{"formula": "Cd-doped tetragonal (P42/nmc) Hf0.5Zr0.5O2 with Cd on 3.12% of cation sites and compensating vacancies on 1.56% of O sites", "case": "stress-free, one quasi-random Zr16Hf15CdO63 cell", "xc": "LDA", "remark": "the same calculation in r2SCAN+rVV10 missed its lab check", "E − E_Pca2_1 [meV per formula unit]": 24.9}
{"formula": "reaction cyclo[CH(SiH3)CHCHCHCH]* → (Cp)* + SiH3* on Ni/Si-terminated NiSi(111)", "xc": "optB88-vdW//rev-vdW-DF2", "remark": "the same calculation in rev-vdW-DF2 missed its lab check; a much lower path may exist; the saddle is mainly another motion than the bond's breaking", "reaction barrier measured from the adsorbed reactant [eV]": 1.63, "transition-state energy relative to the gas-phase reactant [eV]": -0.11}
{"formula": "Si(100)-(2×1), with one OH and one H on each dimer, and every OH on the same side of the row", "case": "C atom (in C9H24HfN3; bonded to 3 H and N; one of 3 alike) of the adsorbed product of the step O-H* + Hf(NEtMe)4 → O-Hf(NEtMe)3* + HNEtMe, coverage 0.85 per nm²", "xc": "r2SCAN ΔSCF on r2SCAN+rVV10 geometries", "remark": "not checked against measurements; the product may have lower forms", "C 1s core-electron binding energy (CEBE) relative to that of C with 3 H and one N as bonded neighbors in the free TEMAH molecule [eV]": -0.24, "initial-state contribution to the C 1s core-level shift relative to C bonded to 3 H and N in gas-phase Hf(NEtMe)4 [eV]": 0.57, "contribution of final-state effects to the C 1s XPS shift relative to carbon bonded to 3 H and N in gaseous tetrakis(ethylmethylamido)hafnium [eV]": -0.81}
{"formula": "gaseous Si2Br6", "case": "name: hexabromodisilane", "xc": "ωB97X-D3(BJ)", "silicon–bromine bond length [angstrom]": 2.188, "separation between the silicon atoms [angstrom]": 2.303}
{"formula": "polar o-phase Hf0.5Zr0.5O2 (Pca2_1) doped with Sc on 6.25% of cation sites, with 1.56% of the O sites vacant for charge compensation and a further 1.56% vacant uncompensated", "case": "stress-free, one quasi-random Hf15Zr15Sc2O62 cell", "xc": "r2SCAN+rVV10", "effective coordination number of scandium": 6.2, "mean bond length at Sc sites [angstrom]": 2.136, "effective coordination number of hafnium": 6.6, "mean bond length at Hf sites [angstrom]": 2.127, "effective coordination number of zirconium": 6.5, "mean bond length at Zr sites [angstrom]": 2.139}
{"formula": "a-InGaZnO (In:Ga:Zn = 1:1:4)", "case": "In atom (with a share of the trapped electrons; neighbours O at 2.06, 2.06, 2.12 and 2.23 Å; nearest metal Zn at 2.82 Å; 1.92 Å from the defect) at an O vacancy (charge 0; the missing O was bonded to 1 In and 3 Zn; nearest metals Zn at 1.5 Å, Zn at 1.7 Å, In at 1.9 Å, Zn at 2.5 Å and Zn at 3.6 Å)", "xc": "LAK ΔSCF on r2SCAN geometries", "remark": "not checked against measurements; a learned potential made the glass", "In 3d XPS binding energy shift vs. the mean over In atoms in the defect-free film [eV]": -0.43}
{"formula": "Ge-doped polar orthorhombic (Pca2_1) Hf0.5Zr0.5O2 with Ge on 6.25% of the cation sites and uncompensated vacancies on 3.12% of the O sites", "case": "stress-free, one quasi-random Hf15Zr15Ge2O62 cell, single domain, axis 1 the long one and 3 along the polarization as counted from fluorite", "xc": "LDA", "remark": "not checked against measurements; functionals disagree widely", "piezoelectric constant e33 [C/m²]": -2.25}
{"formula": "gaseous Mo(CO)(CNMe)", "case": "name: carbonyl(methyl isocyanide)molybdenum", "xc": "ωB97M-V//ωB97X-D3(BJ)", "remark": "a ground state's spin is unsure", "molybdenum 4d content of the orbital vacated by vertical electron removal [%]": 71, "oxygen 2p content of the orbital vacated by vertical electron removal [%]": 14, "carbon 2p content of the orbital vacated by vertical electron removal [%]": 10, "root-mean-square (RMS) radius of the orbital from which the electron is removed in vertical ionization [angstrom]": 1.6}
{"formula": "RhSi", "sg": "Pnma", "case": "free-standing 0.47 nm diameter [001] nanowire, 8 atoms per repeat, as Rh4Si4", "xc": "PBEsol on rescaled r2SCAN geometries", "remark": "not checked against measurements; partly reconstructed from the ideal cut", "energy per atom relative to the bulk crystal at 0 K [eV/atom]": 1.678, "excess energy normalized by the nominal surface area at 0 K [J m-2]": 2.32}
{"formula": "wurtzite GaN", "sg": "P63mc", "case": "As on Ga's site, in its lowest form at each charge", "xc": "r2SCAN", "remark": "not checked against measurements", "lowest principal value of the force dipole tensor at defect charge q = +2, Fermi level at the top of the valence band (positive when it dilates the crystal) [eV]": -2.8, "middle principal elastic dipole moment at charge +2, Fermi level at VBM (sign convention: positive expands the crystal) [eV]": 3.3, "elastic dipole tensor, max. principal value (q = +2, E_F at VBM, > 0 for expansion) [eV]": 3.3}
{"formula": "clean Ru(0001)", "case": "reaction Ru(tmm)(CO)3 → Ru(tmm)(CO)2* + CO* (Ru(tmm)(CO)3 = tricarbonyl(trimethylenemethane)ruthenium) at a full inhibitor layer of hexanethiol (bound by HexSH → C6H13S* + ½ H2; 5.7 per nm²), 1.57 nm² cell, gas at 10 Pa", "xc": "transition-state theory on r2SCAN+rVV10", "remark": "not checked against measurements; a higher saddle may lie on the way; a spectator ligand has slipped on or left its metal; the inhibitors move aside, over an unknown barrier; with estimated vibrations", "Arrhenius activation energy of the reaction from the adsorbed state at 250 °C [eV]": 2.04, "log10 of the forward prefactor in s⁻¹ at 250 °C, with the adsorbed state as the initial state": 12.5, "log10 of the first-order rate constant for reaction of the adsorbed species, in s⁻¹, at 250 °C": -7.2, "log k_b (base 10, backward reaction, s⁻¹) at 250 °C": 4.8, "log10 of the forward rate per site in s⁻¹ at 250 °C, ignoring the reverse reaction": -18.6}
{"formula": "gaseous Ni(dmap)⁻", "case": "triplet, anion of: (1-dimethylamino-2-propoxo)nickel", "xc": "B2GP-PLYP-D3(BJ)//ωB97X-D3(BJ)", "remark": "the singlet is spin-contaminated, so the true gap is probably about twice this; a ground state's spin is unsure; an electronic state is unsure", "singlet–triplet electronic energy gap (E_S − E_T) [eV]": -0.66}
{"formula": "elementary step C2H5* → CH3* + CH2* on Si-terminated PtSi(011) (b < a < c setting)", "xc": "optB88-vdW//rev-vdW-DF2", "remark": "not checked against measurements", "surface reaction energy ΔE, each adsorbate in its own cell [eV]": 0.36}
{"formula": "surface reaction CH3CHC* → CH2CHC* + H* on the Ni-terminated δ-Ni2Si(100) surface (axes b < a < c)", "xc": "rev-vdW-DF2", "remark": "this method missed its lab check", "reaction barrier measured from the adsorbed reactant [eV]": 0.94}
{"formula": "a single Ru adatom on two layers of pseudomorphic Cu on Ir(111)", "xc": "r2SCAN+rVV10", "remark": "this method missed its lab check on metal adatoms; the added element's arrangement is assumed; one such structure, met by chance", "E_ads (free-atom reference) after it has entered or rearranged the surface [eV]": -4.609}
{"formula": "transition state of the gas-phase ligand exchange IrF6 + SiH3N(CH3)2 → Ir(N(CH3)2)F5 + SiH3F", "case": "quartet path", "xc": "ωB97X-D3(BJ)", "bond-forming Si···F distance [angstrom]": 1.66, "forming-bond Si-F Mayer BO": 0.84}
{"formula": "4H-SiC", "sg": "P63mc", "case": "O on C's site next to interstitial O, 4H polytype, charge +2, on the C site with 4 Si at 1.88 to 1.90 Å", "xc": "r2SCAN", "net Bader charge of one silicon atom located 1.3 Å from the centre of the defect [e]": 2.91, "net Bader charge of one silicon atom located 2.2 Å from the centre of the defect [e]": 2.64, "mean Bader charge per atom for 2 Si atoms lying 2.5 Å from the defect center [e]": 2.81, "net Bader charge of one carbon atom located 2.6 Å from the centre of the defect [e]": -1.51, "mean Bader charge per atom for 2 C atoms lying 2.7 Å from the defect center [e]": -2.75, "mean Bader charge per atom for 2 C atoms lying 3.0 Å from the defect center [e]": -2.71}
{"formula": "aqueous conversion of [Sc(OH)2(H2O)4]⁺ (octahedral, singlet) to [Sc(OH)2(H2O)5]⁺ (pentagonal bipyramidal, singlet)", "case": "balanced by liquid water", "xc": "LC-ωPBE-D3(BJ)/SMD//B3LYP-D4 with no outer waters", "remark": "not checked against measurements; a structure keeps a stray imaginary mode", "change in standard Gibbs free energy at 25 °C [kJ mol⁻¹]": 29.2}
{"formula": "gas-phase dissociative electron attachment e⁻ + SiHMeCl → SiHCl⁻ + CH3", "xc": "ωB97M-V//ωB97X-D3(BJ)", "remark": "not checked against measurements", "reaction threshold energy from thermochemistry at 0 K [eV]": 1.30}
{"formula": "freestanding (100)-oriented monoclinic HfO2 (P21/c) thin film with a thickness of 3 cation layers", "case": "bare", "xc": "r2SCAN+rVV10", "remark": "not checked against measurements; it may have no barrier to the lower form; only metastable", "average bond length of 2-fold coordinated O at the surface with the higher vacuum level [angstrom]": 1.97, "mean QTAIM charge of O coordinated by 2 cations at the surface with the higher vacuum level [e]": -1.22, "average bond length of 4-fold coordinated O at the surface with the higher vacuum level [angstrom]": 2.25, "mean QTAIM charge of O coordinated by 4 cations at the surface with the higher vacuum level [e]": -1.37}
{"formula": "reaction TaCl2Br2(g) + e⁻ → TaClBr2⁺(g) + Cl(g) + 2e⁻", "xc": "CCSD(T)//ωB97X-D3(BJ)", "remark": "not checked against measurements", "reaction threshold energy from thermochemistry at 0 K [eV]": 11.71}
{"formula": "RP Sr2TiO4", "case": "(001) film at +0.5% biaxial strain, space group I4/mmm", "xc": "PBEsol", "remark": "not checked against measurements", "total-energy difference (strained minus stress-free cell) [meV per formula unit]": 3.9, "mean in-plane stress σ_∥ (tension positive) [GPa]": 1.3}
{"formula": "freestanding (011)-oriented monoclinic ZrO2 (P21/c) thin film with a thickness of 8 cation layers", "case": "with 1 × (3 O replaced by 2 N) on each face per 38 Å² cell", "xc": "one-shot HSE06 on r2SCAN+rVV10 orbitals and geometries", "remark": "not checked against measurements", "surface energy σ (mean of both faces, relative to the crystal and free NH3 and H2O at 0 K) [J m-2]": 3.4, "energy with respect to the bulk monoclinic (P21/c) phase and isolated NH3 and H2O molecules at 0 K [meV per cation]": 1011.2, "substitution energy relative to the bare film per 3 O replaced with 2 N, with NH3 as reactant and H2O as product (negative if favourable) [eV]": 4.571, "ΔIP vs. bare film (bulk VBM reference, mean of both surfaces) [eV]": -0.46}
{"formula": "amorphous oxide of In and Zn in the atomic ratio 1:1", "case": "O atom (neighbours Zn at 1.93 Å (which has 4 O), Zn at 1.97 Å (3 O), In at 2.18 Å (5 O), In at 2.34 Å (5 O); 2.77 Å from the defect) at an O vacancy (charge 0; the missing O was bonded to 2 In and 1 Zn; nearest metals Zn at 1.7 Å, In at 1.7 Å, In at 2.1 Å, In at 3.2 Å and In at 3.4 Å)", "xc": "HSE06 on r2SCAN geometries", "remark": "such values missed their lab check; a learned potential made the glass", "¹⁷O quadrupolar coupling constant C_Q [MHz]": 2.61, "EFG tensor asymmetry": 0.50}
{"formula": "unmodified TiN (100) surface", "case": "ordered monolayer of the amine C8H19N (R-NH2 → RNH2*, R = octyl), 3.2 molecules per nm², 2 per cell", "xc": "rev-vdW-DF2", "remark": "not checked against measurements", "monolayer formation energy per molecule from the uncoated substrate and the vapor (negative values favorable) [eV]": -1.50, "area-normalised energy of reaction between the uncoated substrate and the vapour (negative when exothermic) [eV/nm²]": -4.8, "substrate work function before coating [eV]": 3.19}
{"formula": "hexagonal La2O3", "sg": "P-3m1", "case": "Hf_La-Vac_La, in the lowest form on its migration path", "xc": "r2SCAN", "remark": "a rival form or path lies close; not checked against measurements", "charge-state -2 relaxation volume, Fermi level pinned to the valence band edge [Å³]": -2.5, "V_rel (q = -2, E_F = CBM) [Å³]": -3.1}
{"formula": "hydroxylated α-Al2O3(0001) slab bearing 15.3 bridging OH per square nanometer of surface", "case": "band of the O-H stretch of weakly hydrogen-bonded OH bonded to two Al (2 modes per cell) at the reacting site after the step O-H* + SiMe3(NMe2) → O-SiMe3* + HNMe2, 1.4 nm² cell", "xc": "rev-vdW-DF2", "remark": "not checked against measurements; the product may have lower forms", "integrated IR absorption intensity per cell, polarised along the surface normal [km/mol]": 92}
{"formula": "amorphous InGaZnO4", "case": "H atom (of a hydroxyl; nearest O at 0.995 and 1.66 Å; its O has Ga at 1.84 Å (which has 5 O), Zn at 2.00 Å (5 O)) at interstitial H (charge -1; as a hydroxyl; nearest metals Zn at 2.3 Å, Ga at 2.5 Å, Zn at 2.8 Å, Ga at 2.9 Å and Ga at 3.2 Å)", "xc": "r2SCAN", "remark": "such values missed their lab check, which had only other elements; a learned potential made the glass; it may ionize in a larger cell; metals trap two of the electrons, and in HSE06 such forms are almost never as stable as charge +1; includes a lasting rearrangement of the glass", "²H quadrupole coupling constant C_Q [MHz]": 0.207, "EFG tensor asymmetry": 0.09}
{"formula": "reaction CH3NH* → CH3* + NH* on Al-terminated γ-TiAl(110)", "xc": "rev-vdW-DF2", "C-N bond length in the transition state (breaking bond) [angstrom]": 2.05, "absolute value of the transition-state imaginary frequency, frozen slab [cm^-1]": 565, "net atomic Bader charges summed over the adsorbate in the transition state [e]": -1.33, "zero-point vibrational energy correction to the forward reaction barrier [eV]": -0.14}
{"formula": "clean InN(10-10) surface", "case": "reaction Si (adatom) + In (top layer) → Si (top layer) + In (adatom) (an adatom's exchange into the top layer), 1.61 nm² cell", "xc": "transition-state theory on r2SCAN+rVV10", "remark": "not checked against measurements; a carrier lies partly on the slab's underside; its electronic state is in doubt", "log10 of the rate constant in s⁻¹ from an intermediate at 400 °C": 5.6, "log10 of the rate constant in s⁻¹ from an intermediate at 550 °C": 6.9, "log10 of the rate constant in s⁻¹ from an intermediate at 700 °C": 7.7}
{"formula": "YPdIn", "sg": "P-62m", "case": "r2SCAN structure", "xc": "PBEsol + Boltzmann transport with a constant relaxation time", "remark": "the same calculation in r2SCAN missed its lab check on Hall coefficients for a constant mean free path; may not be converged; so anisotropic that a polycrystal's value can lie far from the mean", "ordinary R_H (B ∥ a, B → 0, 295 K) [×10⁻¹⁰ m³/C]": 2.17, "295 K low-field ordinary Hall coefficient (B along c, electrons negative, holes positive) [×10⁻¹⁰ m³/C]": 14.9, "295 K ordinary Hall coeff. (low field, avg. over directions, − for electrons, + for holes) [×10⁻¹⁰ m³/C]": 6.41}
{"formula": "SiO2", "sg": "P3121", "case": "α-quartz structure, in shear on (01-11) along [2-1-10], other stresses relaxed", "xc": "RPBE", "remark": "not checked against measurements; the indices depend on the axes' setting, which may be turned 180° about c from the usual one", "critical engineering shear strain at the stress peak [%]": 30.3}